DFT results

With r²SCAN, we obtain for Dy5Si3C (space group P63/mcm) a ⟨q_Bader⟩(Dy) of 1.53 e, a ⟨q_Bader⟩(Si) of -1.89 e and a ⟨q_Bader⟩(C) of -2.00 e.

With r²SCAN, we obtain for Ru4Zn3 (space group I4/mmm) a ⟨q_Bader⟩(Ru) of -0.14 e and a ⟨q_Bader⟩(Zn) of 0.18 e.

Calculations on Rh2Ga2Ge (space group P-3m1) with r²SCAN yield a ⟨q_Bader⟩(Rh) of -0.73 e, a ⟨q_Bader⟩(Ga) of 0.53 e and a ⟨q_Bader⟩(Ge) of 0.39 e.

Calculations on K3TeI7 (space group Cm) with r2SCAN+rVV10 yield a ⟨q_Bader⟩(K) of 0.85 e, a ⟨q_Bader⟩(Te) of 0.84 e and a ⟨q_Bader⟩(I) of -0.48 e.

Calculations on Sc4MgC2Sb (space group P-6m2) with r²SCAN yield a ⟨q_Bader⟩(Sc) of 1.57 e, a ⟨q_Bader⟩(Mg) of -0.69 e, a ⟨q_Bader⟩(C) of -2.29 e and a ⟨q_Bader⟩(Sb) of -1.01 e.

With r²SCAN, we obtain for Ba3Gd4O9 (barium gadolinium oxide) (space group R32) a ⟨q_Bader⟩(Ba) of 1.53 e, a ⟨q_Bader⟩(Gd) of 2.07 e and a ⟨q_Bader⟩(O) of -1.43 e.

With r²SCAN, we obtain for the Zr-Cu-Zn compound ZrCu2Zn3 (space group P6_3/mmc) a ⟨q_Bader⟩(Zr) of 1.57 e, a ⟨q_Bader⟩(Cu) of -0.64 e and a ⟨q_Bader⟩(Zn) of -0.10 e.

With r2SCAN+rVV10, we obtain for Ag2SbS3 (space group Imm2) a ⟨q_Bader⟩(Ag) of 0.45 e, a ⟨q_Bader⟩(Sb) of 1.37 e and a ⟨q_Bader⟩(S) of -0.76 e.

Calculations on the Y-Ag-In compound Y3Ag4In2 (space group C2/m) with r²SCAN yield a ⟨q_Bader⟩(Y) of 1.67 e, a ⟨q_Bader⟩(Ag) of -0.95 e and a ⟨q_Bader⟩(In) of -0.60 e.

Calculations on La2Rh4Sn3Ge (space group P-4m2) with r²SCAN yield a ⟨q_Bader⟩(La) of 1.60 e, a ⟨q_Bader⟩(Rh) of -0.95 e, a ⟨q_Bader⟩(Sn) of 0.23 e and a ⟨q_Bader⟩(Ge) of -0.10 e.

With r²SCAN, we obtain for the Ba-Sr-Au compound BaSr3Au (space group Pm-3m) a ⟨q_Bader⟩(Ba) of 0.38 e, a ⟨q_Bader⟩(Sr) of 0.71 e and a ⟨q_Bader⟩(Au) of -2.51 e.

Calculations on the Ca-Mn-Ga compound Ca2MnGa3 (space group P6_3/mmc) with r²SCAN yield a ⟨q_Bader⟩(Ca) of 1.30 e, a ⟨q_Bader⟩(Mn) of 0.04 e and a ⟨q_Bader⟩(Ga) of -0.88 e.

With r²SCAN, we obtain for Sr2Pt(OH)8 (space group P2_1/c) a ⟨q_Bader⟩(Sr) of 1.67 e, a ⟨q_Bader⟩(Pt) of 1.64 e, a ⟨q_Bader⟩(O) of -1.21 e and a ⟨q_Bader⟩(H) of 0.58 e.

Calculations on Na2VOF5 (space group P1) with r²SCAN yield a ⟨q_Bader⟩(Na) of 0.91 e, a ⟨q_Bader⟩(V) of 2.51 e, a ⟨q_Bader⟩(O) of -0.80 e and a ⟨q_Bader⟩(F) of -0.71 e.

Calculations on La4AsSe3 (space group Pm-3m) with r2SCAN+rVV10 yield a ⟨q_Bader⟩(La) of 1.58 e, a ⟨q_Bader⟩(As) of -1.81 e and a ⟨q_Bader⟩(Se) of -1.50 e.

Calculations on LaYSeS (space group R3m) with r²SCAN yield a ⟨q_Bader⟩(La) of 1.46 e, a ⟨q_Bader⟩(Y) of 1.77 e, a ⟨q_Bader⟩(Se) of -1.50 e and a ⟨q_Bader⟩(S) of -1.73 e.

With r²SCAN, we obtain for KLiPdF6 (space group P312) a ⟨q_Bader⟩(K) of 0.93 e, a ⟨q_Bader⟩(Li) of 0.92 e, a ⟨q_Bader⟩(Pd) of 1.89 e and a ⟨q_Bader⟩(F) of -0.62 e.

Calculations on TiV2PdN (space group P4/mmm) with r²SCAN yield a ⟨q_Bader⟩(Ti) of 1.51 e, a ⟨q_Bader⟩(V) of 1.08 e, a ⟨q_Bader⟩(Pd) of -1.73 e and a ⟨q_Bader⟩(N) of -1.93 e.

Calculations on Cs2MnVS4 (cesium manganese vanadium sulfide) (space group Fddd) with r2SCAN+rVV10 yield a ⟨q_Bader⟩(Cs) of 0.83 e, a ⟨q_Bader⟩(Mn) of 1.12 e, a ⟨q_Bader⟩(V) of 1.51 e and a ⟨q_Bader⟩(S) of -1.07 e.

With r²SCAN, we obtain for Ca2Os2Ge2C (space group C2/m) a ⟨q_Bader⟩(Ca) of 1.42 e, a ⟨q_Bader⟩(Os) of -0.52 e, a ⟨q_Bader⟩(Ge) of -0.36 e and a ⟨q_Bader⟩(C) of -1.07 e.

Calculations on MgAl4S7 (magnesium aluminum sulfide) (space group Pmn2_1) with r²SCAN yield a ⟨q_Bader⟩(Mg) of 1.70 e, a ⟨q_Bader⟩(Al) of 2.35 e and a ⟨q_Bader⟩(S) of -1.58 e.

With r2SCAN+rVV10, we obtain for CsCmTe4 (space group P4/nbm) a ⟨q_Bader⟩(Cs) of 0.77 e, an average Bader charge of Cm of 1.61 e and a ⟨q_Bader⟩(Te) of -0.59 e.

With r²SCAN, we obtain for the Nb-Ni-Zn compound NbNi2Zn (space group P4/mmm) a ⟨q_Bader⟩(Nb) of 0.85 e, a ⟨q_Bader⟩(Ni) of -0.52 e and a ⟨q_Bader⟩(Zn) of 0.19 e.

With r²SCAN, we obtain for the Sc-Zr compound Sc5Zr3 (space group Pmn2_1) a ⟨q_Bader⟩(Sc) of 0.90 e and a ⟨q_Bader⟩(Zr) of -1.44 e.